Simulation summary

WₓSn₁₋ₓS₂ (x = 0.949) in #160, random mixed crystal by r²SCAN+rVV10 -> mixing energy 46.6 meV/atom, interaction parameter Ω 2.874 eV per shared site, ρ_calc 7.37 g/cm^3, relative excess volume V^E/V_Vegard 0.3 %
Y₃Zr₃FeSb₂ in #189, random mixed crystal by r²SCAN+rVV10 (remark: The cell didn't keep the structure that is given, since the atoms of one kind of site moved 0.24 Å together, so its values are those of a distorted form) -> mixing energy 67.5 meV/atom, interaction parameter Ω 0.405 eV per shared site, ρ_calc 6.45 g/cm^3, relative excess volume V^E/V_Vegard -0.5 %
V₃Ge₀.₇₅Al₀.₂₅ in #223, random mixed crystal by r2SCAN -> mixing energy 1.6 meV/atom, interaction parameter Ω 0.035 eV per shared site, net spin moment m_s 0.00 Bohr magnetons per atom, ρ_calc 6.57 g/cm^3, relative excess volume V^E/V_Vegard 0.2 %
CdSe₁₋ₓTeₓ (x = 0.5) in #186, random mixed crystal by r²SCAN+rVV10 -> mixing energy 11.2 meV/atom, interaction parameter Ω 0.089 eV per shared site, ρ_calc 5.71 g/cm^3, relative excess volume V^E/V_Vegard -0.2 %